| Compound | System | Method | Remark | Result |
|---|---|---|---|---|
| near-interfacial V_O defect with one H atom added, a-HfO<sub>2</sub> on a-InGaZnO<sub>4</sub> | at a depth of 6.3 Å in amorphous InGaZnO<sub>4</sub> from interface 1 | DFT (r2SCAN) | one site in one model; the passivant doesn't stay bonded at the defect; its depth differs with its charge; this method missed its lab check | oxygen-hydrogen bond length, charge state +3 0.969 Å; ω<sub>e</sub> of the O-H stretch, charge state +3 3647 1/cm; anharmonic O-H stretch LVM frequency, charge state +3 3433 1/cm; harmonic vibrational frequency of the O-D stretch, charge +3 2655 1/cm; anharmonic O-D stretch wavenumber at charge state +3 2542 1/cm |
| O-vacancy–2H complex near the interface of an Al<sub>2</sub>SiO<sub>5</sub> overlayer on GaN(0001) | Al<sub>2</sub>SiO<sub>5</sub>/GaN interface #1 (Ga-polar, (0001)), 0.8 Å on the amorphous Al<sub>2</sub>SiO<sub>5</sub> side | DFT (r2SCAN) | one site in one model; this method missed its lab check | oxygen-hydrogen bond length, charge state +2 0.969 Å; ω<sub>e</sub> of the O-H stretch, charge state +2 3693 1/cm; anharmonic O-H stretch LVM frequency, charge state +2 3512 1/cm; harmonic vibrational frequency of the O-D stretch, charge +2 2689 1/cm; anharmonic O-D stretch wavenumber at charge state +2 2592 1/cm |
| In dangling bond (backed by two As and one O) with added OH near the interface of Al2O3 on In-terminated InAs(001) | in InAs, 0.5 Å from the lower cation-terminated InAs(001)/Al<sub>2</sub>O<sub>3</sub> interface (no. 2) | DFT (r2SCAN) | one site in one model; the passivant also bonds to other atoms; this method missed its lab check | oxygen-hydrogen bond length, charge state 0 0.990 Å; ω<sub>e</sub> of the O-H stretch, charge state 0 3228 1/cm; anharmonic O-H stretch LVM frequency, charge state 0 2879 1/cm; harmonic vibrational frequency of the O-D stretch, charge 0 2350 1/cm; anharmonic O-D stretch wavenumber at charge state 0 2169 1/cm |
| substitutional C on an O site with added H near the amorphous Al<sub>2</sub>O<sub>3</sub>/amorphous InGaZnO<sub>4</sub> interface | at a depth of 6.3 Å in amorphous InGaZnO<sub>4</sub> from interface 2 | DFT (r2SCAN) | one site in one model; the passivant doesn't stay bonded at the defect; the defect moves or rebonds away from this site; its depth differs with its charge; this method missed its lab check | oxygen-hydrogen bond length, charge state +7 0.967 Å; ω<sub>e</sub> of the O-H stretch, charge state +7 3717 1/cm; anharmonic O-H stretch LVM frequency, charge state +7 3534 1/cm; harmonic vibrational frequency of the O-D stretch, charge +7 2706 1/cm; anharmonic O-D stretch wavenumber at charge state +7 2608 1/cm |
| an O vacancy with added 2 H near the interface of HfO2 on Ge(001) | 0.4 Å into the amorphous HfO2 from interface 1, the upper (001) face of Ge against HfO2 | DFT (r2SCAN) | one site in one model; the passivant doesn't stay bonded at the defect; this method missed its lab check | oxygen-hydrogen bond length, charge state +2 1.009 Å; ω<sub>e</sub> of the O-H stretch, charge state +2 2822 1/cm; anharmonic O-H stretch LVM frequency, charge state +2 2271 1/cm; harmonic vibrational frequency of the O-D stretch, charge +2 2054 1/cm; anharmonic O-D stretch wavenumber at charge state +2 1779 1/cm |
| substitutional Fe on an In site with added H near the amorphous HfO<sub>2</sub>/amorphous In<sub>2</sub>O<sub>3</sub> interface | at a depth of 3.0 Å in amorphous In<sub>2</sub>O<sub>3</sub> from interface 1 | DFT (r2SCAN) | one site in one model; this method missed its lab check | oxygen-hydrogen bond length, charge state +4 0.979 Å; ω<sub>e</sub> of the O-H stretch, charge state +4 3495 1/cm; anharmonic O-H stretch LVM frequency, charge state +4 3266 1/cm; harmonic vibrational frequency of the O-D stretch, charge +4 2544 1/cm; anharmonic O-D stretch wavenumber at charge state +4 2423 1/cm |
| O-deficient site (V_O) with 2 H added, close to the a-ZrO<sub>2</sub>/a-Al<sub>2</sub>O<sub>3</sub> interface | at a depth of 0.1 Å in amorphous Al<sub>2</sub>O<sub>3</sub> from interface 1 | DFT (r2SCAN) | one site in one model; the passivant doesn't stay bonded at the defect; the defect moves or rebonds away from this site; its depth differs with its charge; this method missed its lab check | oxygen-hydrogen bond length, charge state +4 0.993 Å; ω<sub>e</sub> of the O-H stretch, charge state +4 3177 1/cm; anharmonic O-H stretch LVM frequency, charge state +4 2841 1/cm; harmonic vibrational frequency of the O-D stretch, charge +4 2313 1/cm; anharmonic O-D stretch wavenumber at charge state +4 2137 1/cm |